Relaxed structures from a DFT study of cyclo[CH2CH2CH2CH2CH] adsorbed on Al-terminated D023-ZrAl3(110)

They can include metastable forms and reference structures, such as a clean host or a free molecule. Learned potentials proposed many of the starting structures, and made any amorphous part.

A slab (Al66C5H9Zr18), relaxed in rev-vdW-DF2 with the first 48 atoms held:
98
Lattice="12.1265 0 0 -0.2084 12.1247 0 0 0 27.5" pbc="T T F"
Al 6.063 0 6
Al 0.993 1.01 6
Al 8.05 2.021 6
Al 2.979 3.031 6
Al 10.036 4.042 6
Al 4.966 5.052 6
Al -0.104 6.062 6
Al 6.952 7.073 6
Al 1.882 8.083 6
Al 8.938 9.094 6
Al 3.869 10.104 6
Al 10.925 11.114 6
Al 3.529 0.505 7.417
Zr 10.662 1.439 7.417
Zr 5.437 2.602 7.417
Al 0.444 3.537 7.417
Al 7.502 4.546 7.417
Zr 2.508 5.481 7.417
Zr 9.41 6.644 7.417
Al 4.416 7.579 7.417
Al 11.474 8.588 7.417
Zr 6.481 9.523 7.417
Zr 1.256 10.685 7.417
Al 8.389 11.62 7.417
Al 6.063 0 8.834
Al 0.993 1.01 8.834
Al 8.05 2.021 8.834
Al 2.979 3.031 8.834
Al 10.036 4.042 8.834
Al 4.966 5.052 8.834
Al -0.104 6.062 8.834
Al 6.952 7.073 8.834
Al 1.882 8.083 8.834
Al 8.938 9.094 8.834
Al 3.869 10.104 8.834
Al 10.925 11.114 8.834
Zr 3.451 0.581 10.25
Al 10.584 1.516 10.25
Al 5.515 2.525 10.25
Zr 0.522 3.46 10.25
Zr 7.423 4.623 10.25
Al 2.43 5.558 10.25
Al 9.488 6.567 10.25
Zr 4.495 7.502 10.25
Zr 11.396 8.665 10.25
Al 6.403 9.599 10.25
Al 1.334 10.608 10.25
Zr 8.467 11.543 10.25
Al 8.046 2.021 11.585
Al 10.034 4.044 11.585
Al 12.016 6.061 11.583
Al 1.883 8.079 11.584
Al 3.871 10.103 11.585
Al 5.854 12.119 11.587
Al 1.013 1.03 11.723
Al 2.967 3.017 11.72
Al 4.976 5.062 11.719
Al 6.941 7.06 11.713
Al 8.958 9.115 11.745
Al 10.931 11.121 11.68
Zr 10.65 1.459 13.042
Zr 5.443 2.584 13.047
Zr 2.49 5.485 13.046
Zr 6.472 9.514 13.044
Zr 1.276 10.673 13.04
Zr 9.402 6.639 13.051
Al 3.473 0.558 13.418
Al 0.503 3.478 13.421
Al 7.434 4.598 13.409
Al 4.469 7.511 13.407
Al 11.361 8.681 13.44
Al 8.48 11.514 13.421
Al 8.046 2.012 14.234
Al 10.03 4.055 14.233
Al 12.009 6.075 14.228
Al 1.871 8.079 14.231
Al 3.882 10.095 14.235
Al 5.872 12.105 14.237
Al 1.012 1.025 14.539
Al 2.967 3.015 14.537
Al 4.967 5.053 14.526
Al 6.924 7.044 14.514
Al 10.977 11.17 14.465
Al 8.911 9.083 14.789
H 11.637 8.172 16.654
C 8.965 9.408 16.8
H 10.947 10.461 16.836
H 9.937 6.609 16.852
H 8.238 10.225 16.954
H 7.756 7.56 17.132
C 10.332 9.739 17.418
C 8.578 8.146 17.589
C 11.034 8.375 17.556
C 9.886 7.334 17.682
H 11.724 8.352 18.412
H 10.197 10.203 18.413
H 9.945 6.757 18.617
H 8.227 8.426 18.601

A slab (Al66C5H9Zr18), relaxed in rev-vdW-DF2 with the first 48 atoms held:
98
Lattice="12.1265 0 0 -0.2084 12.1247 0 0 0 27.5" pbc="T T F"
Al 6.063 0 6
Al 0.993 1.01 6
Al 8.05 2.021 6
Al 2.979 3.031 6
Al 10.036 4.042 6
Al 4.966 5.052 6
Al -0.104 6.062 6
Al 6.952 7.073 6
Al 1.882 8.083 6
Al 8.938 9.094 6
Al 3.869 10.104 6
Al 10.925 11.114 6
Al 3.529 0.505 7.417
Zr 10.662 1.439 7.417
Zr 5.437 2.602 7.417
Al 0.444 3.537 7.417
Al 7.502 4.546 7.417
Zr 2.508 5.481 7.417
Zr 9.41 6.644 7.417
Al 4.416 7.579 7.417
Al 11.474 8.588 7.417
Zr 6.481 9.523 7.417
Zr 1.256 10.685 7.417
Al 8.389 11.62 7.417
Al 6.063 0 8.834
Al 0.993 1.01 8.834
Al 8.05 2.021 8.834
Al 2.979 3.031 8.834
Al 10.036 4.042 8.834
Al 4.966 5.052 8.834
Al -0.104 6.062 8.834
Al 6.952 7.073 8.834
Al 1.882 8.083 8.834
Al 8.938 9.094 8.834
Al 3.869 10.104 8.834
Al 10.925 11.114 8.834
Zr 3.451 0.581 10.25
Al 10.584 1.516 10.25
Al 5.515 2.525 10.25
Zr 0.522 3.46 10.25
Zr 7.423 4.623 10.25
Al 2.43 5.558 10.25
Al 9.488 6.567 10.25
Zr 4.495 7.502 10.25
Zr 11.396 8.665 10.25
Al 6.403 9.599 10.25
Al 1.334 10.608 10.25
Zr 8.467 11.543 10.25
Al 6.063 0.004 11.584
Al 8.055 2.022 11.589
Al 10.037 4.039 11.585
Al -0.1 6.062 11.584
Al 1.884 8.088 11.586
Al 3.866 10.106 11.585
Al 1.005 1.023 11.715
Al 2.969 3.021 11.72
Al 4.978 5.065 11.72
Al 6.933 7.052 11.723
Al 8.932 9.086 11.676
Al 10.906 11.094 11.742
Zr 10.668 1.446 13.047
Zr 5.454 2.596 13.047
Zr 2.501 5.499 13.047
Zr 9.422 6.624 13.043
Zr 6.461 9.534 13.039
Zr 1.265 10.693 13.043
Al 3.477 0.571 13.405
Al 0.511 3.485 13.406
Al 7.444 4.602 13.419
Al 4.473 7.523 13.417
Al 11.381 8.696 13.425
Al 8.499 11.527 13.428
Al 6.073 0.002 14.232
Al 8.066 2.005 14.238
Al 10.042 4.028 14.233
Al -0.1 6.072 14.232
Al 1.865 8.102 14.236
Al 3.855 10.11 14.232
Al 1.022 1.038 14.516
Al 2.976 3.027 14.528
Al 4.979 5.066 14.535
Al 6.932 7.056 14.538
Al 8.874 9.032 14.469
Al 10.955 11.148 14.773
H 9.139 9.317 16.661
H 11.766 8.867 16.758
C 10.751 10.79 16.751
H 8.581 10.908 17.22
H 10.898 11.782 17.227
C 11.778 9.809 17.341
H 0.685 10.189 17.31
C 9.432 10.212 17.276
C 9.73 9.7 18.706
C 11.274 9.542 18.775
H 9.207 8.754 18.913
H 11.578 8.553 19.147
H 9.374 10.428 19.449
H 11.7 10.29 19.46

A slab (Al66C5H9Zr18), relaxed in rev-vdW-DF2 with the first 48 atoms held:
98
Lattice="12.1265 0 0 -0.2084 12.1247 0 0 0 27.5" pbc="T T F"
Al 6.063 0 6
Al 0.993 1.01 6
Al 8.05 2.021 6
Al 2.979 3.031 6
Al 10.036 4.042 6
Al 4.966 5.052 6
Al -0.104 6.062 6
Al 6.952 7.073 6
Al 1.882 8.083 6
Al 8.938 9.094 6
Al 3.869 10.104 6
Al 10.925 11.114 6
Al 3.529 0.505 7.417
Zr 10.662 1.439 7.417
Zr 5.437 2.602 7.417
Al 0.444 3.537 7.417
Al 7.502 4.546 7.417
Zr 2.508 5.481 7.417
Zr 9.41 6.644 7.417
Al 4.416 7.579 7.417
Al 11.474 8.588 7.417
Zr 6.481 9.523 7.417
Zr 1.256 10.685 7.417
Al 8.389 11.62 7.417
Al 6.063 0 8.834
Al 0.993 1.01 8.834
Al 8.05 2.021 8.834
Al 2.979 3.031 8.834
Al 10.036 4.042 8.834
Al 4.966 5.052 8.834
Al -0.104 6.062 8.834
Al 6.952 7.073 8.834
Al 1.882 8.083 8.834
Al 8.938 9.094 8.834
Al 3.869 10.104 8.834
Al 10.925 11.114 8.834
Zr 3.451 0.581 10.25
Al 10.584 1.516 10.25
Al 5.515 2.525 10.25
Zr 0.522 3.46 10.25
Zr 7.423 4.623 10.25
Al 2.43 5.558 10.25
Al 9.488 6.567 10.25
Zr 4.495 7.502 10.25
Zr 11.396 8.665 10.25
Al 6.403 9.599 10.25
Al 1.334 10.608 10.25
Zr 8.467 11.543 10.25
Al 8.046 2.02 11.585
Al 10.034 4.044 11.585
Al 12.017 6.061 11.584
Al 1.883 8.079 11.584
Al 3.871 10.103 11.586
Al 5.853 12.119 11.587
Al 1.013 1.031 11.723
Al 2.967 3.018 11.72
Al 4.977 5.062 11.719
Al 6.941 7.061 11.714
Al 8.958 9.115 11.745
Al 10.932 11.122 11.679
Zr 10.651 1.461 13.04
Zr 5.444 2.584 13.047
Zr 2.492 5.486 13.046
Zr 9.403 6.64 13.049
Zr 6.473 9.515 13.045
Zr 1.276 10.674 13.04
Al 3.474 0.559 13.417
Al 0.503 3.48 13.421
Al 7.435 4.599 13.407
Al 4.47 7.511 13.408
Al 11.361 8.683 13.441
Al 8.482 11.514 13.424
Al 8.047 2.012 14.233
Al 10.03 4.056 14.233
Al 12.009 6.078 14.229
Al 1.872 8.079 14.231
Al 3.882 10.096 14.235
Al 5.873 12.106 14.237
Al 1.012 1.027 14.538
Al 2.967 3.016 14.536
Al 4.97 5.054 14.526
Al 6.927 7.043 14.516
Al 10.979 11.175 14.463
Al 8.916 9.078 14.792
H 11.836 8.669 16.606
H 10.458 6.82 16.838
C 8.979 9.394 16.803
H 10.729 10.798 16.793
H 8.118 10.064 16.981
H 8.146 7.351 17.152
C 10.275 9.972 17.389
C 11.22 8.763 17.517
C 8.849 8.081 17.596
C 10.288 7.529 17.666
H 11.917 8.873 18.36
H 10.081 10.416 18.384
H 10.47 6.977 18.6
H 8.474 8.293 18.615

A slab (Al66C5H9Zr18), relaxed in rev-vdW-DF2 with the first 48 atoms held:
98
Lattice="12.1265 0 0 -0.2084 12.1247 0 0 0 27.5" pbc="T T F"
Al 6.063 0 6
Al 0.993 1.01 6
Al 8.05 2.021 6
Al 2.979 3.031 6
Al 10.036 4.042 6
Al 4.966 5.052 6
Al -0.104 6.062 6
Al 6.952 7.073 6
Al 1.882 8.083 6
Al 8.938 9.094 6
Al 3.869 10.104 6
Al 10.925 11.114 6
Al 3.529 0.505 7.417
Zr 10.662 1.439 7.417
Zr 5.437 2.602 7.417
Al 0.444 3.537 7.417
Al 7.502 4.546 7.417
Zr 2.508 5.481 7.417
Zr 9.41 6.644 7.417
Al 4.416 7.579 7.417
Al 11.474 8.588 7.417
Zr 6.481 9.523 7.417
Zr 1.256 10.685 7.417
Al 8.389 11.62 7.417
Al 6.063 0 8.834
Al 0.993 1.01 8.834
Al 8.05 2.021 8.834
Al 2.979 3.031 8.834
Al 10.036 4.042 8.834
Al 4.966 5.052 8.834
Al -0.104 6.062 8.834
Al 6.952 7.073 8.834
Al 1.882 8.083 8.834
Al 8.938 9.094 8.834
Al 3.869 10.104 8.834
Al 10.925 11.114 8.834
Zr 3.451 0.581 10.25
Al 10.584 1.516 10.25
Al 5.515 2.525 10.25
Zr 0.522 3.46 10.25
Zr 7.423 4.623 10.25
Al 2.43 5.558 10.25
Al 9.488 6.567 10.25
Zr 4.495 7.502 10.25
Zr 11.396 8.665 10.25
Al 6.403 9.599 10.25
Al 1.334 10.608 10.25
Zr 8.467 11.543 10.25
Al 8.052 2.019 11.585
Al 10.035 4.036 11.583
Al 12.018 6.063 11.584
Al 1.881 8.085 11.585
Al 3.863 10.103 11.587
Al 5.854 12.121 11.585
Al 1.014 1.031 11.745
Al 2.986 3.038 11.68
Al 4.985 5.072 11.723
Al 6.938 7.06 11.72
Al 8.948 9.104 11.719
Al 10.913 11.103 11.712
Zr 5.457 2.591 13.042
Zr 2.495 5.501 13.04
Zr 9.415 6.625 13.046
Zr 6.462 9.529 13.047
Zr 1.248 10.676 13.043
Zr 10.658 1.431 13.051
Al 3.422 0.592 13.42
Al 0.539 3.426 13.439
Al 7.441 4.604 13.422
Al 4.472 7.524 13.418
Al 11.406 8.639 13.407
Al 8.442 11.553 13.41
Al 8.063 2.015 14.234
Al 10.049 4.028 14.228
Al 12.018 6.052 14.231
Al 1.873 8.097 14.235
Al 3.848 10.12 14.237
Al 5.846 12.12 14.234
Al 3.034 3.083 14.463
Al 4.98 5.071 14.539
Al 6.937 7.06 14.537
Al 8.94 9.094 14.525
Al 10.897 11.085 14.513
Al 0.984 0.984 14.789
H 11.994 3.609 16.679
C 1.306 1.04 16.8
H 2.176 0.375 16.948
H 10.567 1.794 16.857
H 2.201 3.096 16.855
H 11.474 11.813 17.113
C 1.531 2.423 17.431
C 0.076 0.548 17.582
C 0.116 3.014 17.575
C 11.293 1.789 17.688
H 2.001 2.311 18.427
H 0.038 3.692 18.437
H 0.381 0.207 18.589
H 10.712 1.793 18.621

A slab (Al66C5H9Zr18), relaxed in rev-vdW-DF2 with the first 48 atoms held:
98
Lattice="12.1265 0 0 -0.2084 12.1247 0 0 0 27.5" pbc="T T F"
Al 6.063 0 6
Al 0.993 1.01 6
Al 8.05 2.021 6
Al 2.979 3.031 6
Al 10.036 4.042 6
Al 4.966 5.052 6
Al -0.104 6.062 6
Al 6.952 7.073 6
Al 1.882 8.083 6
Al 8.938 9.094 6
Al 3.869 10.104 6
Al 10.925 11.114 6
Al 3.529 0.505 7.417
Zr 10.662 1.439 7.417
Zr 5.437 2.602 7.417
Al 0.444 3.537 7.417
Al 7.502 4.546 7.417
Zr 2.508 5.481 7.417
Zr 9.41 6.644 7.417
Al 4.416 7.579 7.417
Al 11.474 8.588 7.417
Zr 6.481 9.523 7.417
Zr 1.256 10.685 7.417
Al 8.389 11.62 7.417
Al 6.063 0 8.834
Al 0.993 1.01 8.834
Al 8.05 2.021 8.834
Al 2.979 3.031 8.834
Al 10.036 4.042 8.834
Al 4.966 5.052 8.834
Al -0.104 6.062 8.834
Al 6.952 7.073 8.834
Al 1.882 8.083 8.834
Al 8.938 9.094 8.834
Al 3.869 10.104 8.834
Al 10.925 11.114 8.834
Zr 3.451 0.581 10.25
Al 10.584 1.516 10.25
Al 5.515 2.525 10.25
Zr 0.522 3.46 10.25
Zr 7.423 4.623 10.25
Al 2.43 5.558 10.25
Al 9.488 6.567 10.25
Zr 4.495 7.502 10.25
Zr 11.396 8.665 10.25
Al 6.403 9.599 10.25
Al 1.334 10.608 10.25
Zr 8.467 11.543 10.25
Al 8.052 2.02 11.585
Al 10.035 4.036 11.587
Al 12.019 6.062 11.585
Al 1.881 8.086 11.585
Al 3.863 10.103 11.583
Al 5.855 12.121 11.584
Al 1.013 1.032 11.745
Al 2.986 3.038 11.68
Al 4.986 5.072 11.723
Al 6.939 7.059 11.72
Al 8.949 9.103 11.719
Al 10.914 11.102 11.713
Zr 10.653 1.431 13.043
Zr 5.457 2.59 13.04
Zr 2.497 5.501 13.042
Zr 9.416 6.625 13.047
Zr 6.463 9.527 13.046
Zr 1.248 10.681 13.051
Al 3.416 0.598 13.439
Al 0.533 3.432 13.419
Al 7.446 4.6 13.418
Al 4.475 7.52 13.421
Al 11.406 8.64 13.409
Al 8.442 11.553 13.407
Al 8.064 2.012 14.235
Al 10.053 4.022 14.237
Al 12.018 6.054 14.234
Al 1.876 8.097 14.233
Al 3.855 10.117 14.228
Al 5.844 12.121 14.231
Al 3.031 3.087 14.463
Al 4.985 5.067 14.539
Al 6.939 7.057 14.537
Al 8.94 9.095 14.526
Al 10.896 11.086 14.514
Al 0.966 1.002 14.788
H 3.438 12.119 16.668
C 1.021 1.331 16.798
H 3.042 2.306 16.842
H 0.323 2.175 16.947
H 1.678 10.625 16.852
H 11.658 11.656 17.124
C 2.397 1.612 17.421
C 0.582 0.085 17.585
C 3.045 0.221 17.566
C 1.65 11.349 17.683
H 3.727 0.172 18.427
H 2.272 2.081 18.416
H 0.237 0.378 18.595
H 1.681 10.768 18.616
